Calculated properties

* MoP₂ (molybdenum diphosphide) [#36]: PBEsol+DMFT long-time d-shell moment in the paramagnet (maximum over sites) 0.056 μ_B, maximum instantaneous local moment of a d shell 1.710 μ_B
* chalcopyrite copper aluminum ditelluride, Ru_Cu defect, on 1 of 8 sublattice sites: PBEsol+DMFT long-time d-shell moment in the paramagnet (maximum over sites) 2.352 μ_B, maximum instantaneous local moment of a d shell 2.513 μ_B
* Ba₃NiSb₂O₉ [#164]: PBEsol+DMFT long-time d-shell moment in the paramagnet (maximum over sites) 1.864 μ_B, maximum instantaneous local moment of a d shell 1.901 μ_B
* Sc5CuS8 [F-43m], neutral Sc vacancy (4-fold site), 28-atom cell: PBEsol+DMFT long-time d-shell moment in the paramagnet (maximum over sites) 0.002 μ_B, maximum instantaneous local moment of a d shell 0.203 μ_B